Computed values

According to r2SCAN meta-GGA, a Ga atom (bonded to 5 O; 3.39 Å from the defect) at interstitial H (charge -1; as H on metal; nearest metals Ga at 1.5 Å, Ga at 2.6 Å, Ga at 2.6 Å, Ga at 2.7 Å and Ga at 3.4 Å) in Ga2O3 (amorphous) (remark: such values missed their lab check; a learned potential made the glass; usually not the lowest form at this charge) has a C_Q(⁷¹Ga) of -27.1 MHz and an asymmetry ηQ of the quadrupole coupling tensor of 0.24.